At the rev-vdW-DF2 level, a two-dimensional (2D) nanosheet of ordered InTe$_{0.5}$Se$_{0.5}$ (Cm, #8) (2 layers) shows an electron affinity of 4.7 eV.
According to DFT-PBEsol, the orthorhombic calcium difluoride(001) surface (13.9 Å film) has an electron affinity of 1.1 eV.
At the DFT (LDA) level, the CsKO(110) surface (F$\bar{4}$3m, #216) (11.7 Å film) shows an electron affinity of 1.4 eV.
According to DFT-PBE, the yttrium orthoniobate(100) surface (P2$_1$, #4) (5.1 Å film) has an electron affinity of 4.1 eV.